Formula; Space group; Method; Remark; Bulk modulus [GPa]; experiment
PtPd2NiSi4 (platinum palladium nickel silicide); Pm; MACE-MPA-0 (machine-learned potential); -; 158; -
ScNbO4; Cmmm; SevenNet-l3i5 (machine-learned potential); -; 186; -
Mo3InS3 (molybdenum indium sulfide); P63/m; LDA; -; 48; -
Cr3TaNb2C6 (chromium tantalum niobium carbide); P-6; PET-OMat-S (machine-learned potential); -; 260; -
Sn2CO6; C2; r²SCAN; -; 31; -
C2HfSi; P63mc; MACE-MPA-0 (machine-learned potential); doubtful: it relaxed to a cell whose proportions differ from the given one's by over 8%; 154; -
ZrN (zirconium nitride); P63/mmc; LDA; -; 278; ZrN (cubic rocksalt, Fm-3m): bulk modulus = 249 GPa
LuGaSn; Imma; PET-OMAD-S (machine-learned potential); -; 67; -
Al3AsN2; P3m1; PET-MAD-S 1.6 (machine-learned potential); -; 133; -
InGaAl2Sb4; R3m; PBEsol; -; 50; -
W3Ti2; C2/m; EAM (force field); -; 190; -
Ba-Hg compound BaHg; Pm-3m; PBE+D3; -; 26; -
Sr2ScTaO6; Amm2; PBEsol; -; 157; -
C2SiW; I-42d; MACE-MPA-0 (machine-learned potential); -; 193; -
Au; Fm-3m; PBE; -; 140; bulk modulus = 180 GPa (fcc)
Mg-Li-Pd-In compound Mg2LiPd3In2; P-4m2; MACE-MPA-0 (machine-learned potential); -; 81; -
Pt; Fm-3m; PBE; -; 250; bulk modulus = 282.7 GPa (298 K)
CdSSeZn; P3m1; PBEsol; -; 63; -
PbAl2HfO6; P-3m1; SevenNet-l3i5 (machine-learned potential); -; 147; -
Al2As2BiIn; P3m1; LDA; -; 54; -
Ag-In compound Ag5In; Pmm2; PET-OMat-S (machine-learned potential); -; 76; -
Ru-Co-Pd compound Ru2CoPd; P4/mmm; PET-OMat-S (machine-learned potential); -; 227; -
ZnTe (zinc telluride); P6422; PBEsol; -; 56; ZnTe (zincblende, F-43m): bulk modulus = 51 GPa
Na2S6TeV3; P-62m; PET-MAD-S 1.6 (machine-learned potential); -; 65; -
Cd2SnO4 (cadmium tin oxide); Pbam; r²SCAN; -; 158; -
Ag-In-Sn compound Ag6InSn; P4/mmm; PBEsol; -; 101; -
Nb-Bi compound NbBi; I41md; LDA; -; 126; -
MgMnTe2 (magnesium manganese telluride); P3m1; PET-OMat-S+D3(BJ) (machine-learned potential); not the ground state; 39; -
Zr8O13 (zirconium oxide); R-3; MACE-MPA-0 (machine-learned potential); -; 150; -
PdRh2O4 (palladium rhodium oxide); Fd-3m; MACE-MPA-0 (machine-learned potential); -; 165; -
Ir-Pt-Ag-Al compound IrPtAgAl; P4mm; SevenNet-l3i5 (machine-learned potential); -; 165; -
As2Ga6PSb3; P3m1; PBEsol; -; 60; -